Computed values

Task: estimate the WC result for tetragonal Ge<sub>2</sub>Ru<sub>2</sub>Sr(101) (space group I4/mmm) (film thickness 7.9 Å) (remark: doubtful: it includes the strain energy of another functional's geometry).
Answer: surface energy 1.78 J/m2

Q: What does DFT-PBEsol give for orthorhombic NiScZn<sub>4</sub> (space group Pmma)?
A: The density of states within about 0.4 eV of the Fermi level is 0.496 states/eV per atom.